Computed values

Compound & Symmetry & Case & Method & Remark & Result \\
\hline
intermediate in the aqueous cleavage of the B-O bond of [BF(OH)2-OH]⁻ by HF & - & 3 further explicit waters, etchant at 1 mol/L, dissociative path; at this point: with the bond broken and nothing in its place & B3LYP-D4/C-PCM & - & B-O distance (bond to the leaving group) 5.660 Å \\
extra Ti atom on the S side of free-standing Janus monolayer MoSSe in the 2H phase & - & - & rev-vdW-DF2 & such values missed their lab check & transition level above valence band (+2/+1) 0.07 eV; transition level below conduction band (+2/+1) 1.54 eV; transition level relative to the vacuum level (+2/+1) -5.79 eV; transition level above valence band (+1/0) 0.22 eV; transition level below conduction band (+1/0) 1.40 eV; transition level relative to the vacuum level (+1/0) -5.65 eV \\
single In_Si defect in the first atomic layer of Co/Si-terminated CoSi(100) & - & - & r²SCAN+rVV10 on rescaled rev-vdW-DF2 geometries & the same calculation in rev-vdW-DF2 missed its lab check on pure metals; the slab may have a lower magnetic state & segregation energy (from the like site 4.4 Å deep, negative if this site is favored) -2.02 eV \\
Al$_2$O$_3$/In$_{0.5}$Ga$_{0.5}$As(001) with the substrate ending in a cation plane & - & mean line of the regular Al atoms inside the amorphous Al2O3 in a stack & PBEsol ΔSCF on HSE06 geometries & one small model of the interface; the alloy is an ordered stand-in & core-level Al 2p binding energy (from the valence band maximum of In0.5Ga0.5As, calibrated to one measured line) 74.39 eV \\
amorphous InGaZnO4 of low density (4.75 g/cm³) & - & H atom (neighbours Ga at 1.63 Å (which has 3 O), Zn at 1.74 Å (3 O); nearest O at 2.71 and 2.77 Å) at an O vacancy holding one H (charge 0; as H on metal; the missing O was bonded to 2 Ga and 1 Zn; nearest metals Zn at 1.7 Å, Ga at 1.7 Å, Ga at 2.7 Å, Ga at 3.6 Å and In at 3.8 Å) & HSE06 on r²SCAN geometries & a learned potential made the glass; it may ionize in a larger cell; this form is never the stable one in HSE06 & net s spin on the atom (in its PAW sphere) 0.002 electrons \\
Ru(OH)$_2$⁺ + OH + 2e⁻ channel in electron ionization of gas-phase Ru(OH)$_3$ & - & - & PBE0-D3(BJ)//ωB97X-D3(BJ) & not checked against measurements; a ground state's spin is unsure & thermochemical threshold energy at 0 K 11.58 eV \\
amorphous SiO2 with 4.1 OH per nm², carrying the product of O-H* + Mo(C6H6)2 → O-Mo(C6H6)(C6H6·H)* & - & reaction Mo(C6H6)(C6H6·H)* + H2 → MoH(C6H6)* + C6H6·H2, 1.45 nm² supercell & HSE06-D3(BJ)//r²SCAN+rVV10 & not checked against measurements; one patch of a glass that a learned potential made; the precursor's own reaction is doubtful; the slab has a lower form & reaction energy (from the separated reactants to the adsorbed products) 0.08 eV; reaction energy (from the separated reactants to the separated products) 1.45 eV; desorption energy of the gaseous product 1.36 eV \\
clean W(110) & - & ordered monolayer of the carboxylic acid C12H24O3 (R-COOH → RCOO* + ½ H2, R = 11-hydroxyundecyl), surface density 4.72 molecules per nm², 1 in each cell & optB88-vdW on rev-vdW-DF2 geometries & this kind of calculation missed its lab check; such changes were mostly too negative; noisy by about 0.05 eV & change in work function on coating -1.74 eV \\
baddeleyite-type HfO$_2$ & - & Ba-for-Hf substitution (BaHf), ground-state structure at each charge state q & DD-r²SCAN & not checked against measurements & relaxation volume (charge -2, Fermi level at the valence band top) 19.8 Å³; relaxation volume (charge -2, Fermi level at the conduction band bottom) 17.3 Å³; slope of the formation energy with tensile biaxial strain in the (001) plane (charge -2, Fermi level at the valence band top) -450 meV/%; slope of the formation energy with tensile strain under uniaxial stress along [100] (charge -2, Fermi level at the valence band top) -199 meV/% \\
vacancy on the bcc Mo(211) surface & - & unreconstructed surface, larger 165-site supercell & RPBE & the same calculation in r2SCAN missed its lab check on pure metals' adatoms & migration barrier (along [-111]) 0.99 eV; migration barrier (across [-111]) 1.77 eV \\
δ-ZnCl2(100) & - & reaction Zn* + 2 Cl* + H(Me2amd)(g) → Zn vacancy + ZnCl(Me2amd)(g) + HCl(g) (Me2amd = N,N'-dimethylacetamidinate) at a top Zn atom (originally bonded to 4 Cl), 1.82 nm² cell & HSE06-D3(BJ)//r²SCAN+rVV10 & r2SCAN+rVV10 missed its lab check on which materials etch & overall reaction energy per atom removed 3.13 eV \\
zinc-blende AlAs & F-43m & O on As's site next to interstitial H, charge 0, Cs symmetry, atom: the defect's H, with 2 Al as neighbours & DFT-r2SCAN & further local modes may be missing & single-atom (Einstein) wavenumber (stiffest axis, with all other atoms held) 1604 cm-1; single-atom (Einstein) wavenumber (middle axis, with all other atoms held) 728 cm-1; single-atom (Einstein) wavenumber (softest axis, with all other atoms held) 608 cm-1 \\
clean Ru(0001) & - & inhibitor layer of hexamethyldisilazane (bound by SiMe3(NHSiMe3) → Si2C6H18N* + ½ H2), 1.57 nm² supercell & RPBE//r²SCAN+rVV10 & r2SCAN+rVV10 missed its lab check on layers' densities and losses; its electronic state is in doubt & reaction energy per added molecule (from 1.9 to 2.5 per nm²) 2.16 eV \\
alpha-Al$_2$O$_3$ & - & Al monovacancy complexed with an interstitial H atom (V$_\text{Al}$–H$_\text{i}$), charge -1, spin 1/2, about C1 symmetry, nucleus: Al with 6 O at 1.82 to 1.98 Å, 1.93 Å from the atom with the most spin & DFT-HSE06 & the isotropic part lacks core polarization & principal ²⁷Al hyperfine value (smallest in size) -21.1 MHz; principal ²⁷Al hyperfine value (middle in size) -24.4 MHz; principal ²⁷Al hyperfine value (largest in size) -24.5 MHz \\
MoSi2 & I4/mmm & free-standing 0.56 nm diameter [100] nanowire, 6 atoms per repeat, as Mo2Si4, 300 K, current along the wire & PBEsol on rescaled r²SCAN geometries & not checked against measurements; partly reconstructed from the ideal cut; very sensitive to the Fermi level & ballistic conductance (Fermi level shifted by -0.2 eV) 3.37 G₀; ballistic conductance (Fermi level shifted by -0.1 eV) 2.06 G₀; ballistic conductance (Fermi level shifted by +0.1 eV) 1.99 G₀; ballistic conductance (Fermi level shifted by +0.2 eV) 3.97 G₀ \\
rock-salt MgO supercell with 2 of its 16 Mg atoms replaced by Be & - & pseudomorphic (111) film on NbN, one SQS supercell, P1 symmetry & DFT-PBEsol & not checked against measurements & strain energy relative to the stress-free cell 71.9 meV per formula unit; mean in-plane stress (positive if tensile) 12.5 GPa; imposed biaxial strain (positive if tensile) 4.58 % \\
Sc–Nb pair (neutral atoms, isolated) & - & lowest state identified, atoms colliding head-on, vs. initial relative kinetic energy & scalar-relativistic MP2 & not checked against measurements; far from CCSD(T), as second order isn't enough & distance of closest approach (at 1 eV) 1.666 Å; distance of closest approach (at 3 eV) 1.594 Å; distance of closest approach (at 10 eV) 1.457 Å \\
TiN(111), with a full layer of O in the places of the next N, and H on one O in three & - & reaction O-[C5H13O2Si]* + Ru(EtCp)2 → O-Ru(EtCp)* + [C5H13O2Si]EtCp (Ru(EtCp)2 = bis(ethylcyclopentadienyl)ruthenium) at a full inhibitor layer of trimethoxy(propyl)silane (bound by Si(nPr)(OMe)3 + H* → SiC5H13O2* + CH4O; 1.8 per nm²), 1.62 nm² cell & rev-vdW-DF2//r²SCAN+rVV10 & not checked against measurements; a surface atom is drawn up, over an unknown barrier; from a constrained structure, not a true saddle; other bonds change too & transition-state energy (relative to the separated reactants) 5.49 eV; activation barrier (from the adsorbed state) 6.18 eV \\
the gas-phase dissociative ionization e⁻ + PGMEA → CH3CHOC(O)CH3⁺ + CH2OMe + 2 e⁻ & - & parent molecule: 1-methoxy-2-propyl acetate & PBE0-D3(BJ)//ωB97X-D3(BJ) & - & thermochemical threshold energy at 0 K 10.12 eV \\
thermal ALD of Ir on Ir(111) from IrH(PF3)4, then CH3CH(CH3)OH & - & doses: 10 Pa for 2 s then 100 Pa for 10 s, with 5 s purges & a mean-field microkinetic model on r²SCAN+rVV10//rev-vdW-DF2 (worse than guessing on published processes) & this model missed its lab check; unlimited, CVD-like growth from an endless supply of gas, with solid C favoured; not yet steady & net Ir growth per cycle (200 °C) 0.38 atoms/nm² \\
glassy In$_2$O$_3$ & - & In atom (bonded to 4 O at 2.03 to 2.14 Å), quenched structure 3, no defects & LAK on r²SCAN geometries & such values missed their lab check, which had only other elements; a learned potential made the glass & quadrupole coupling C_Q of ¹¹⁵In -302 MHz \\
Ge(100)-(2×1) with one Cl on each dimer atom and adsorbed HF & - & molecular adsorption, coverage 0.78 nm⁻² & r²SCAN+rVV10 & not checked against measurements & adsorption energy (negative if bound) -0.45 eV \\
As substituting for Si at the Σ5 (210)[001] symmetric tilt grain boundary in diamond-cubic Si & - & most stable site, charge +1, one solute atom per 0.99 nm² & DFT-r2SCAN & no finite-size charge correction & shortest As-Si distance from the solute 2.38 Å; Voronoi volume of the As solute 21.4 Å³ \\
fluorinated wurtzite ZnO(10-10), with 11.9 F per nm² & - & reaction Zn* + F* + CF3COOH(g) → Zn(CF3COO)* + HF(g) at a top Zn atom (originally bonded to 4 F and 1 O), 1.34 nm² cell & r²SCAN+rVV10 & not checked against measurements; the surface is metastable, as it has a lower form & reaction energy of the ligand's uptake -0.34 eV \\
one Nb atom on a free-standing 1H-MoS$_2$ sheet with an isolated Mo vacancy & - & - & r²SCAN+rVV10 & not checked against measurements; the atom falls into the opening, which then holds it; leaving the opening costs more & barrier to pass through the sheet from where it lands 0.00 eV \\
aqueous cleavage of the Si-N bond of Si(NH2)2(OH)-NHSiH3 (a cluster model of silicon nitride) by NH2OH (by its O) & - & plus 3 explicit H2O, etchant conc. 1 M, proceeding associatively & r²SCAN-D4/SMD//B3LYP-D4 & this method missed its lab check; the change with temperature is unreliable; probably overstates the barrier, as another protonated group would leave first; ωB97M-V's Si-N barriers are far below those from measured etch rates & log10 of the Eyring rate per bond in s⁻¹ (80 °C, 1 mol/L of etchant) 4.0 \\
Cu & Fm$\bar{3}$m & substitutional Y on the Cu site at the 1/2⟨110⟩ 60° dislocation, b = 1/2⟨110⟩, ξ ∥ ⟨110⟩, (111) glide plane, defect repeated periodically every 7.6 Å along the line & DFT-PBEsol & the same calculation in r2SCAN missed its lab check & binding energy to the dislocation (positive if they attract) 0.85 eV \\
Sc/Ta co-doped tetragonal ZrO$_2$ (P42/nmc) with 6.25% Sc and 6.25% Ta on the cation sites & - & unstressed, disorder represented by a single Zr$_{28}$Sc$_2$Ta$_2$O$_{64}$ quasirandom cell & DFT (LDA) & the same calculation in r2SCAN+rVV10 missed its lab check & energy relative to the polar Pca21 phase 20.9 meV per formula unit \\
reaction Cu(acac)2* → Cu(acac)* + acac* on Al-terminated θ-CuAl2(001) precovered with 5.5 C2H5 per nm² & - & 1.83 nm² cell, acac: acetylacetonate & optB88-vdW//rev-vdW-DF2 & the same calculation in rev-vdW-DF2 missed its lab check on clean surfaces' barriers; the surface itself rearranges; it may split as it lands; the layer rearranges into a higher form than its reference, and a lower one may exist; getting through the layer probably has a higher barrier; the top lies below the separated reactants or products & activation barrier from the adsorbed reactant -0.02 eV \\
amorphous InGaZnO_x (In/Ga/Zn molar ratio 5/1/6) & - & In atom (bonded to 5 O; 3.99 Å from the defect) at interstitial H (charge +1; as a hydroxyl; nearest metals Zn at 2.5 Å, In at 2.5 Å, Ga at 2.6 Å, Zn at 2.7 Å and Zn at 3.0 Å) & HSE06 on r²SCAN geometries & such values missed their lab check, which had only other elements; a learned potential made the glass; includes a lasting rearrangement of the glass & quadrupole coupling C_Q of ¹¹⁵In -234 MHz \\
Si$_3$N$_4$ (amorphous, surface NH$_2$: 4.3 nm⁻², surface NH: 4.3 nm⁻²) & - & band of the antisymmetric N-H stretch of hydrogen-bonded NH2 bonded to Si (one mode per cell), cell area 1.2 nm² & r²SCAN+rVV10 & one small patch, and a learned potential made the glass & mean length of the stretching bonds 1.007 Å; Cartesian force constant between the bond's two atoms (along the bond) 43.2 eV/Å²; hydrogen-bond length from H to N 2.13 Å \\
an isolated pair of neutral Nb and W atoms & - & lowest electronic state found, relative to the separate atoms & scalar-relativistic LDA & not checked against measurements; lacks spin-orbit coupling, which matters here & interaction energy (1.1 Å apart) 123.6 eV; interaction energy (1.2 Å apart) 71.57 eV; interaction energy (1.3 Å apart) 39.51 eV; interaction energy (1.4 Å apart) 19.71 eV; interaction energy (1.5 Å apart) 7.667 eV; interaction energy (1.6 Å apart) 0.611 eV \\